First-principles data

Crystal  Space group  Theory  Computed smallest valence-to-conduction band gap at the same k-point [eV]
SnSi<sub>2</sub>O<sub>6</sub>  C2/c  HSE06@PBE  5.218